Computed values

formula  space group  functional  mean atomic volume [Å^3/atom]
potassium calcium bromide  #148  r2SCAN+rVV10  35.2